Task: estimate the r2SCAN+U shifted to the HSE06 gap result for GeV2O6 (P-1).
Answer: refractive index extrapolated to infinite wavelength 2.28, optical dielectric constant 5.21, real part of the complex refractive index at 589 nm 2.43, optical anisotropy Δn in the long-wavelength limit 0.500, optical birefringence at 589 nm 0.655 and absorption threshold for vertical transitions at α = 1 μm⁻¹ 2.57 eV

Task: estimate the r2SCAN+rVV10 shifted to the HSE06 gap result for KPbPS4 (Pnma).
Answer: refractive index extrapolated to infinite wavelength 2.33, optical dielectric constant 5.44, real part of the complex refractive index at 589 nm 2.46, optical anisotropy Δn in the long-wavelength limit 0.089, optical birefringence at 589 nm 0.125 and constringence 14

Q: What does r2SCAN+rVV10 shifted to the HSE06 gap give for C12H10CdCl2N2O6 (P21/c)?
A: The refractive index extrapolated to infinite wavelength is 1.72, the optical dielectric constant is 2.97, the real part of the complex refractive index at 589 nm is 1.76, the optical anisotropy Δn in the long-wavelength limit is 0.211, the optical birefringence at 589 nm is 0.235 and the constringence is 28.

Task: estimate the r2SCAN+rVV10 shifted to the HSE06 gap result for C7H7NO5S (P-1).
Answer: refractive index extrapolated to infinite wavelength 1.76, optical dielectric constant 3.09, real part of the complex refractive index at 589 nm 1.81, optical anisotropy Δn in the long-wavelength limit 0.359, optical birefringence at 589 nm 0.412 and constringence 19

Task: estimate the r2SCAN shifted to the HSE06 gap result for the sodium silver bismuth sulfide NaAg2Bi3S6 (C2/m).
Answer: refractive index extrapolated to infinite wavelength 3.40, optical dielectric constant 11.6, real part of the complex refractive index at 589 nm 4.23, optical anisotropy Δn in the long-wavelength limit 0.188, optical birefringence at 589 nm 0.357 and absorption threshold for vertical transitions at α = 1 μm⁻¹ 2.05 eV

Task: estimate the r2SCAN+U+rVV10 shifted to the HSE06 gap result for the thallium vanadium bromide Tl2V3Br8 (C2/m).
Answer: refractive index extrapolated to infinite wavelength 1.97, optical dielectric constant 3.89, real part of the complex refractive index at 589 nm 2.03, optical anisotropy Δn in the long-wavelength limit 0.064, optical birefringence at 589 nm 0.075 and constringence 23

Task: estimate the r2SCAN shifted to the HSE06 gap result for ZnInGaSe2S2 (P1).
Answer: refractive index extrapolated to infinite wavelength 2.44, optical dielectric constant 5.95, real part of the complex refractive index at 589 nm 2.61, optical anisotropy Δn in the long-wavelength limit 0.022, optical birefringence at 589 nm 0.034 and absorption threshold for vertical transitions at α = 1 μm⁻¹ 2.62 eV

Task: estimate the r2SCAN+rVV10 shifted to the HSE06 gap result for the strontium gallium antimonide Sr3Ga2Sb4 (C2/c).
Answer: refractive index extrapolated to infinite wavelength 3.38, optical dielectric constant 11.4, real part of the complex refractive index at 589 nm 4.33, optical anisotropy Δn in the long-wavelength limit 0.290, optical birefringence at 589 nm 0.830 and absorption threshold for vertical transitions at α = 1 μm⁻¹ 1.31 eV

Q: What does r2SCAN shifted to the HSE06 gap give for the yttrium silver oxide YAgO3 (Pbcm)?
A: The refractive index extrapolated to infinite wavelength is 2.40, the optical dielectric constant is 5.78, the real part of the complex refractive index at 589 nm is 2.60, the optical anisotropy Δn in the long-wavelength limit is 0.405, the optical birefringence at 589 nm is 0.524 and the constringence is 7.9.

Task: estimate the r2SCAN shifted to the HSE06 gap result for K3NaAg2H6 (P-3m1).
Answer: refractive index extrapolated to infinite wavelength 1.77, optical dielectric constant 3.14, real part of the complex refractive index at 589 nm 1.85, optical anisotropy Δn in the long-wavelength limit 0.045, optical birefringence at 589 nm 0.054 and constringence 13

Task: estimate the r2SCAN shifted to the HSE06 gap result for the barium neodymium gallium oxide BaNdGaO4 (P212121).
Answer: refractive index extrapolated to infinite wavelength 1.96, optical dielectric constant 3.82, real part of the complex refractive index at 589 nm 1.99, optical anisotropy Δn in the long-wavelength limit 0.020, optical birefringence at 589 nm 0.021 and constringence 42

Task: estimate the r2SCAN shifted to the HSE06 gap result for LiZnN (F-43m).
Answer: refractive index extrapolated to infinite wavelength 2.37, optical dielectric constant 5.62, real part of the complex refractive index at 589 nm 2.64, absorption threshold for vertical transitions at α = 1 μm⁻¹ 1.91 eV, calculated absorption onset energy minus bandgap 0.01 eV and absorption threshold for vertical transitions at α = 10 μm⁻¹ 2.85 eV

Task: estimate the r2SCAN+U shifted to the HSE06 gap result for Pb7Fe7F34 (P-1).
Answer: refractive index extrapolated to infinite wavelength 1.73, optical dielectric constant 2.98, real part of the complex refractive index at 589 nm 1.76, optical anisotropy Δn in the long-wavelength limit 0.024, optical birefringence at 589 nm 0.027 and absorption threshold for vertical transitions at α = 1 μm⁻¹ 3.69 eV

Task: estimate the r2SCAN+rVV10 shifted to the HSE06 gap result for ScBr2Cl (C2/m).
Answer: refractive index extrapolated to infinite wavelength 1.93, optical dielectric constant 3.73, real part of the complex refractive index at 589 nm 1.99, optical anisotropy Δn in the long-wavelength limit 0.075, optical birefringence at 589 nm 0.090 and constringence 21

Q: What does r2SCAN+rVV10 shifted to the HSE06 gap give for Tl3ZrSb3S8 (R-3m)?
A: The refractive index extrapolated to infinite wavelength is 3.54, the optical dielectric constant is 12.6, the real part of the complex refractive index at 589 nm is 4.89, the optical anisotropy Δn in the long-wavelength limit is 0.187, the optical birefringence at 589 nm is 1.148 and the absorption threshold for vertical transitions at α = 1 μm⁻¹ is 1.44 eV.

Q: What does r2SCAN+rVV10 shifted to the HSE06 gap give for the strontium scandium aluminum telluride Sr2ScAlTe5 (Cmc21)?
A: The refractive index extrapolated to infinite wavelength is 2.72, the optical dielectric constant is 7.38, the real part of the complex refractive index at 589 nm is 3.15, the optical anisotropy Δn in the long-wavelength limit is 0.062, the optical birefringence at 589 nm is 0.272 and the absorption threshold for vertical transitions at α = 1 μm⁻¹ is 2.01 eV.

Task: estimate the r2SCAN+rVV10 shifted to the HSE06 gap result for SnSbS2Cl (P21/m).
Answer: refractive index extrapolated to infinite wavelength 3.02, optical dielectric constant 9.14, real part of the complex refractive index at 589 nm 3.90, optical anisotropy Δn in the long-wavelength limit 1.187, optical birefringence at 589 nm 2.599 and absorption threshold for vertical transitions at α = 1 μm⁻¹ 1.72 eV

Q: What does r2SCAN shifted to the HSE06 gap give for UON (Pnma)?
A: The refractive index extrapolated to infinite wavelength is 2.99, the optical dielectric constant is 8.95, the real part of the complex refractive index at 589 nm is 3.50, the optical anisotropy Δn in the long-wavelength limit is 0.128, the optical birefringence at 589 nm is 0.262 and the absorption threshold for vertical transitions at α = 1 μm⁻¹ is 2.41 eV.

Q: What does r2SCAN shifted to the HSE06 gap give for the calcium zirconium fluoride Ca2ZrF8 (I-42m)?
A: The refractive index extrapolated to infinite wavelength is 1.49, the optical dielectric constant is 2.22, the real part of the complex refractive index at 589 nm is 1.50, the optical anisotropy Δn in the long-wavelength limit is 0.003, the optical birefringence at 589 nm is 0.003 and the constringence is 89.

Q: What does r2SCAN+rVV10 shifted to the HSE06 gap give for CsAtBr4 (C2/c)?
A: The refractive index extrapolated to infinite wavelength is 2.18, the optical dielectric constant is 4.76, the real part of the complex refractive index at 589 nm is 2.36, the optical anisotropy Δn in the long-wavelength limit is 0.367, the optical birefringence at 589 nm is 0.468 and the constringence is 8.1.

Q: What does r2SCAN+rVV10 shifted to the HSE06 gap give for C12H19NO7 (P21)?
A: The refractive index extrapolated to infinite wavelength is 1.59, the optical dielectric constant is 2.52, the real part of the complex refractive index at 589 nm is 1.60, the optical anisotropy Δn in the long-wavelength limit is 0.076, the optical birefringence at 589 nm is 0.080 and the constringence is 66.

Task: estimate the r2SCAN+U shifted to the HSE06 gap result for the calcium iron oxide Ca2Fe2O5 (Ima2).
Answer: refractive index extrapolated to infinite wavelength 2.03, optical dielectric constant 4.13, real part of the complex refractive index at 589 nm 2.10, optical anisotropy Δn in the long-wavelength limit 0.038, optical birefringence at 589 nm 0.043 and constringence 19

Q: What does r2SCAN+rVV10 shifted to the HSE06 gap give for C10H10CdCl4N2 (C2/c)?
A: The refractive index extrapolated to infinite wavelength is 1.87, the optical dielectric constant is 3.50, the real part of the complex refractive index at 589 nm is 1.94, the optical anisotropy Δn in the long-wavelength limit is 0.319, the optical birefringence at 589 nm is 0.364 and the constringence is 14.

Q: What does r2SCAN+rVV10 shifted to the HSE06 gap give for the barium scandium telluride BaScTe3 (C2/m)?
A: The refractive index extrapolated to infinite wavelength is 3.00, the optical dielectric constant is 8.97, the real part of the complex refractive index at 589 nm is 3.75, the optical anisotropy Δn in the long-wavelength limit is 0.703, the optical birefringence at 589 nm is 1.225 and the absorption threshold for vertical transitions at α = 1 μm⁻¹ is 1.75 eV.